DFT results

[PBEsol on rescaled r2SCAN geometries] Ti5Si3 (P63/mcm), interstitial hydrogen, under 1 bar of H2, if no compound forms (remark: not checked against measurements; beyond the dilute limit, so only a formal value): log10 of the hydrogen solubility (atoms per host atom) at 100 °C = 6.5, log10 of the hydrogen solubility (atoms per host atom) at 400 °C = 1.8, log10 of the hydrogen solubility (atoms per host atom) at 800 °C = -0.4
[r2SCAN] Ta4N5 (I4/m), interstitial hydrogen, under 1 bar of H2, if no compound forms (remark: not checked against measurements): log10 of the hydrogen solubility (atoms per host atom) at 100 °C = -21.5, log10 of the hydrogen solubility (atoms per host atom) at 400 °C = -13.6, log10 of the hydrogen solubility (atoms per host atom) at 800 °C = -9.9